Calculated properties

Crystal  Theory  Remark  Reaction enthalpy at 298 K [kJ/mol]
gas-phase oxidative addition Ru(CH3)Cp(CO) + GeH4 → RuH(GeH3)(CH3)Cp(CO)  PBE0-D3(BJ)//ωB97X-D3(BJ)  the same calculation in ωB97M-V missed its lab check on transition metals' reaction enthalpies  -152.1
PtCl₂(CO) + HBr → PtHBrCl₂(CO) (gas phase, oxidative addition)  r2SCAN-D4//ωB97X-D3(BJ)  the same calculation in ωB97M-V missed its lab check on transition metals' reaction enthalpies  -39.0
ScBr₃ + PH₃ → Sc(PH₂)Br₂ + HBr (gas-phase protonolysis)  PW6B95-D3(BJ)//ωB97X-D3(BJ)  the same calculation in ωB97M-V missed its lab check on transition metals' reaction enthalpies  156.7
gas-phase protolysis Pt(MeCp)(CH3)3 + CH3C(O)OH → Pt(CH3C(O)O)(MeCp)(CH3)2 + CH4  PW6B95-D3(BJ)//ωB97X-D3(BJ)  the same calculation in ωB97M-V missed its lab check on transition metals' reaction enthalpies  -26.8
bimolecular gas-phase insertion step SiF₂ + SiCl(CH₃)₃ → CH₃Si(CH₃)₂SiClF₂  PW6B95-D3(BJ)//ωB97X-D3(BJ)  -  -122.3
gas-phase protolysis Pt(MeCp)(CH3)3 + CH3CH2OH → Pt(CH3CH2O)(MeCp)(CH3)2 + CH4  PW6B95-D3(BJ)//ωB97X-D3(BJ)  the same calculation in ωB97M-V missed its lab check on transition metals' reaction enthalpies  15.8
the gas-phase protolysis SiH3N(CH3)2 + PH3 → PH2SiH3 + HN(CH3)2  CCSD(T)//ωB97X-D3(BJ)  -  32.8
gas-phase ligand exchange Rh(EtCp)(CO)2 + AlCl3 → RhCl(CO)2 + Al(EtCp)Cl2  r2SCAN-D4//ωB97X-D3(BJ)  not checked against measurements  147.7
PtCl₂(CO)₂ + HBr → PtBrCl(CO)₂ + HCl (gas-phase protonolysis)  CCSD(T)//ωB97X-D3(BJ)  the same calculation in ωB97M-V missed its lab check on transition metals' reaction enthalpies  -23.1
the gas-phase protolysis Pt(CH3)(NH2)2Cp + NH3 → Pt(NH2)3Cp + CH4  CCSD(T)//ωB97X-D3(BJ)  the same calculation in ωB97M-V missed its lab check on transition metals' reaction enthalpies; a ground state's spin is unsure  32.1
the gas-phase oxidative addition Ir(CH2CHCH2)(CO)3 + CH3CH2I → Ir(CH2CHCH2)(C2H5)I(CO)3  PW6B95-D3(BJ)//ωB97X-D3(BJ)  the same calculation in ωB97M-V missed its lab check on transition metals' reaction enthalpies  -38.4
exchange reaction Sn(CH₃)₄(g) + SiCl(CH₃)₃(g) → Sn(CH₃)₃Cl(g) + Si(CH₃)₄(g)  PBE0-D3(BJ)//ωB97X-D3(BJ)  not checked against measurements  -17.5